PBEsol gives Y6IrRhO14 (C2) a near-Fermi-level density of states (DOS, window half-width ≈ 0.4 eV) of 0.581 states/eV per atom and an E_mix (ref. Y3IrO7 and Y3RhO7, both C2221) of 2.405 meV per atom.

OFR2 gives Re substituting for W in HfWRuC (P-6m2) (1 in 8) a near-Fermi-level density of states (DOS, window half-width ≈ 0.4 eV) of 0.544 states/eV per atom.

r²SCAN predicts that a copper dopant on a nickel site (Cu_Ni) in InNi4Pd (#216) (Cu doping level: 6.25%) has a near-Fermi-level density of states (DOS, window half-width ≈ 0.4 eV) of 1.032 states/eV per atom.

r²SCAN+SOC gives AgRuY2C (#123) a near-Fermi-level density of states (DOS, window half-width ≈ 0.4 eV) of 0.436 states/eV per atom.

PBEsol gives neutral neon at an interstitial site (Ne_i) in CuAg6 (#148) (28-atom supercell) a near-Fermi-level density of states (DOS, window half-width ≈ 0.4 eV) of 0.260 states/eV per atom.

LDA predicts that Ni4Y2GeAs3 (#115) has a near-Fermi-level density of states (DOS, window half-width ≈ 0.4 eV) of 0.482 states/eV per atom.

PBEsol predicts that GaCo12Nb8SiGe2 (#156) has a near-Fermi-level density of states (DOS, window half-width ≈ 0.4 eV) of 1.173 states/eV per atom and an E_mix (ref. Nb4Co6SiGe and Nb4Co6GaGe, both P-6m2) of -0.367 meV per atom.

HSE06 gives a magnesium dopant on a scandium site (Mg_Sc) (3-fold site) in Sc3P (#62) (1/24 substitution) a near-Fermi-level density of states (DOS, window half-width ≈ 0.4 eV) of 0.554 states/eV per atom.

PBEsol gives BaPbTaNbO6 (I4/mmm) a near-Fermi-level density of states (DOS, window half-width ≈ 0.4 eV) of 0.313 states/eV per atom and an E_mix (ref. BaPbTa2O6 and BaPbNb2O6, both P4/mmm) of -4.910 meV per atom.

vdW-DF3-opt1 predicts that a calcium dopant on a rhodium site (Ca_Rh) in RhTi2 (#139) (Ca doping level: 11.1%) has a near-Fermi-level density of states (DOS, window half-width ≈ 0.4 eV) of 0.851 states/eV per atom.

r²SCAN gives Ga substituting for Al in Nb4AlC2 (Cmcm) (1 in 4) a near-Fermi-level density of states (DOS, window half-width ≈ 0.4 eV) of 0.402 states/eV per atom.

r²SCAN gives an arsenic dopant on a tin site (As_Sn) in SnZnY (#194) (1/12 substitution) a near-Fermi-level density of states (DOS, window half-width ≈ 0.4 eV) of 0.220 states/eV per atom.

r²SCAN predicts that a neutral indium-site vacancy (V_In) in InAu3Pd2 (#70) (36-atom supercell) has a near-Fermi-level density of states (DOS, window half-width ≈ 0.4 eV) of 0.325 states/eV per atom.

r²SCAN+D3(BJ) predicts that a cadmium dopant on a copper site (Cd_Cu) in SnCu2MgTe4 (#111) (Cd doping level: 25%) has a near-Fermi-level density of states (DOS, window half-width ≈ 0.4 eV) of 0.188 states/eV per atom.

r²SCAN+SOC gives a gold dopant on a niobium site (Au_Nb) (11-fold site) in pentaniobium trisilicide (#140) (Au doping level: 10%) a near-Fermi-level density of states (DOS, window half-width ≈ 0.4 eV) of 0.419 states/eV per atom.

optPBE-vdW gives a titanium dopant on a tantalum site (Ti_Ta) (site 2 of 2) in Nb4Ta3C7 (#166) (Ti doping level: 16.7%) a near-Fermi-level density of states (DOS, window half-width ≈ 0.4 eV) of 0.347 states/eV per atom.